First-principles data

Mg2CuInS4 (I-42m) by MACE-MPA-0 (machine-learned potential) => bulk modulus 59 GPa